DFT results

Within optB88-vdW, hexagonal CsAlSi [P-6m2] (remark: without LO-TO splitting) is found to have a highest Γ-point phonon frequency of 420 cm-1.

Within HSE06+D3, montroydite (HgO) [Pnma] (+2% biaxial strain parallel to (001), zero out-of-plane strain) (remark: without LO-TO splitting) is found to have a highest Γ-point phonon frequency of 630 cm-1.

ThNBr [P4/nmm] (-0.5% biaxial strain in the (001) plane) was studied in PET-OMat-S (machine-learned potential) (remark: doubtful: it relaxed to a cell whose proportions differ from the given one's by over 8%; without LO-TO splitting), where its highest Γ-point phonon frequency equals 584 cm-1.

Within PBEsol, tetragonal Sc2HfInC [P4/mmm] (uniaxial [110] strain of +0.5%) (remark: without LO-TO splitting) is found to have a highest Γ-point phonon frequency of 554 cm-1.

Within PBEsol, orthorhombic ScAuC2 [Amm2] (remark: without LO-TO splitting) is found to have a highest Γ-point phonon frequency of 1428 cm-1.

rhombohedral BaPt2In [R-3m] was studied in PET-OMat-S (machine-learned potential) (remark: without LO-TO splitting), where its highest Γ-point phonon frequency equals 172 cm-1.

monoclinic ordered As2Se1.5Te1.5 [Cm] (under biaxial strain of -2% in the (100) plane) was studied in PET-OMAD-S+D3(BJ) (machine-learned potential) (remark: without LO-TO splitting), where its highest Γ-point phonon frequency equals 229 cm-1.

tetragonal Rb5AuI4 [I4/mmm] (under biaxial strain of +0.5% in the (001) plane) was studied in PBEsol (remark: without LO-TO splitting), where its highest Γ-point phonon frequency equals 91 cm-1.